Computed values

HSE06 run on ordered Mg0.25Zn0.75Se (P-43m, cubic), As_Mg, ordered alloy finished: ZPL energy for hole capture by the 0 charge state = 1.91 eV, structural relaxation energy after a defect of charge 0 captures a hole = 0.98 eV, ⟨ħω⟩ (h⁺ capture, initial q = 0) = 15 meV, lower bound on the Huang–Rhys factor S for hole capture in charge state 0 = 66.2, classical barrier for nonradiative hole capture in charge state 0 = 0.22 eV, photoluminescence peak energy for radiative recombination of a valence-band hole with the defect in charge state 0 = 0.94 eV
r²SCAN with HSE06 band edges + a polaron self-interaction correction run on tetragonal BaTiO3 (P4mm), Gd on Ti's site (remark: the perfect host is probably unstable at 0 K; a charge may not be stable; this method missed its lab check on levels) finished: ZPL position for electron capture by a center of charge 0 = 2.95 eV, reorganisation energy λ for electron capture by a centre of charge 0 = 0.91 eV, avg. phonon energy (e⁻ capture at q = 0) = 57 meV, lower bound on the Huang–Rhys factor S for electron capture in charge state 0 = 16.1, classical barrier for nonradiative electron capture in the 0 charge state = 1.14 eV, PL band width W(300 K) for electron capture by the 0 state = 0.60 eV